{"compound": "wurtzite-type Al0.75Sc0.25N with lanthanum substituted on 16.7% of the cation sites", "system": "(0001) film under -2% biaxial strain, one quasirandom Al28Sc12La8N48 supercell, lowest of the unconstrained polarization-reversal paths found, 48 f.u. reversed", "method": "HSE06 on r2SCAN+rVV10 geometries", "remark": "not checked against measurements; the path passes a structure below both polar states", "ferroelectric switching barrier [meV per formula unit]": 19.7}
{"compound": "polar Pca2₁ phase of Hf0.5Zr0.5O2 with 12.5 cat.% In and compensating vacancies on 3.12% of O sites", "system": "zero external stress, single Hf14Zr14In4O62 SQS cell, concerted ferroelectric switching via tetragonal geometry", "method": "r2SCAN", "remark": "not checked against measurements; the tetragonal structure is distorted", "ferroelectric switching barrier [meV per formula unit]": 30.6, "energy of the switched state relative to the initial state, with the dopant sites unchanged [meV per formula unit]": 9.2, "half the switched polarization along c [μC cm⁻²]": 40.9}